Calculated properties

InGaZnO4 in P2/m, Ga on Zn's site next to N on O's site, Ga and Zn ordered in rows, charge +1, spin 1/2, on the O site with 2 Ga and 2 Zn at a mean 2.03 Å, about Cs symmetry, nucleus: N with 3 Ga at 1.93 to 1.96 Å, part of the defect and with the most spin
functional: hybrid DFT (HSE06)
isotropic ¹⁴N hyperfine coupling a: 33.1 MHz
axial ¹⁴N hyperfine coupling b (A∥ = a + 2b): 39.7 MHz
quadrupole coupling eQVzz/h of ¹⁴N: 4.18 MHz
field-gradient asymmetry η: 0.04
net spin on the atom (in its Voronoi cell): 0.850 electrons
net s spin on the atom (in its PAW sphere): 0.023 electrons

AlN, substitutional phosphorus on the nitrogen site (P_N), charge +1, spin 1/2, about C3v symmetry, nucleus: N with 4 Al at 1.85 to 1.91 Å, 3.11 Å from the atom with the most spin, mean of 3 alike
functional: PBEsol on HSE06 geometries
isotropic ¹⁴N hyperfine coupling a: 4.94 MHz
axial ¹⁴N hyperfine coupling b (A∥ = a + 2b): 3.62 MHz
quadrupole coupling eQVzz/h of ¹⁴N: -0.23 MHz
net spin on the atom (in its Voronoi cell): 0.070 electrons

β-Si3N4, hydrogen–vacancy complex (H_i–v_N), charge +1, spin 1/2, on the N site with 3 Si at a mean 1.73 Å, about Cs symmetry, nucleus: N with 3 Si at 1.69 to 1.74 Å, 3.16 Å from the atom with the most spin
functional: PBEsol on HSE06 geometries
remark: this charge is never the stable one
isotropic ¹⁴N hyperfine coupling a: 23.2 MHz
axial ¹⁴N hyperfine coupling b (A∥ = a + 2b): 3.78 MHz
quadrupole coupling eQVzz/h of ¹⁴N: -1.92 MHz
net spin on the atom (in its Voronoi cell): 0.080 electrons

Si2N2O in Cmc2_1, No. 36, vacancy–oxygen complex (v_N–O_N), charge -1, spin 1/2, about C1 symmetry, nucleus: N with 3 Si at 1.71 to 1.80 Å, 3.77 Å from the atom with the most spin
functional: PBEsol on HSE06 geometries
isotropic ¹⁴N hyperfine coupling a: 31.7 MHz
axial ¹⁴N hyperfine coupling b (A∥ = a + 2b): 1.85 MHz
quadrupole coupling eQVzz/h of ¹⁴N: -2.16 MHz
net spin on the atom (in its Voronoi cell): 0.054 electrons